monoclinic zirconium dioxide in P2<sub>1</sub>/c, C<sub>O</sub>–Cl<sub>O</sub> pair, charge 0, spin 1/2, on the O site with 4 Zr at a mean 2.21 Å and the O site with 3 Zr at a mean 2.09 Å, about C1 symmetry, nucleus: Zr with 5 O at 2.06 to 2.26 Å, 1 C at 2.31 Å and 1 Cl at 2.43 Å, 2.31 Å from the atom with the most spin; DD-PBE0 on HSE06 geometries (remark: this charge is never the stable one; the isotropic part lacks core polarization); axial ⁹¹Zr hyperfine coupling b (A∥ = a + 2b): -4.31 MHz
HZO in Pc, F<sub>O</sub>–La<sub>Zr</sub> pair, polar orthorhombic phase, Hf and Zr in alternate (001) planes, charge -1, spin 1/2, on the O site with 1 Hf and 2 Zr at a mean 2.11 Å, about C1 symmetry, nucleus: Zr with 6 O at 2.11 to 2.42 Å and 1 F at 2.17 Å, with the most spin; HSE (remark: hardly checked against measurements for such a metal; this charge is never the stable one; the orbital term is left out, and may be large; the isotropic part lacks core polarization); axial ⁹¹Zr hyperfine coupling b (A∥ = a + 2b): -13.0 MHz